First-principles data

1. Bi2SiO5 [C2/c]: HSE06 theoretical band gap 4.1 eV
2. Ni2GeO4 [Fd-3m]: r2SCAN+U (remark: without scattering by spins) BTE-calculated LTC along the a axis at 300 K using r2SCAN+U 37.15 W m-1 K-1, b-axis κ_L at 300 K from the phonon BTE with r2SCAN+U 37.15 W m-1 K-1, κ_ph ∥ c (300 K, BTE, r2SCAN with Hubbard U) 37.15 W m-1 K-1, maximum directional κ_L at 300 K from the r2SCAN+U phonon Boltzmann transport equation 37.15 W m-1 K-1, r2SCAN+U BTE mean phonon thermal conductivity at 300 K neglecting phonon-isotope scattering 38.40 W m-1 K-1
3. InSe2 [C2/m]: r2SCAN with independent particles and HSE06's gap polarization-dependent absorption edge shift 0.16 eV, electronic contribution to the relative permittivity at the independent-particle level 9.71, theoretical maximum solar cell efficiency for a film 500 nm thick 13.8 %, absorption coefficient at 589 nm 15.02 per μm
4. CsCuAu2S2 [C2/m]: PBEsol, with the gap widened to HSE06's optical dielectric constant ε_∞ with the gap opened to match HSE06 5.1, static dielectric constant ε_0 with a scissor correction to the HSE06 gap 7.5